Task: estimate the r²SCAN result for Sr2Pd2Sn (Fdd2).
Answer: DOS at the Fermi level (SOC included) 0.09 per eV per atom